diamond cubic Si, substitutional Ni, q = -1, S = 1/2, approximate Cs symmetry
functional: r2SCAN on HSE06 geometries
remark: not the lowest state that a search found; the ground state is unsure
integrated spin density summed over all Ni sites: 0.42 electrons
integrated spin density summed over all Si sites: 0.58 electrons